[r2SCAN] Ag₂La₂Zn₃ (C2/m, monoclinic): reflectivity (450 nm) = 59 %, reflectivity (550 nm) = 61 %, reflectivity (633 nm) = 64 %, reflectivity (650 nm) = 65 %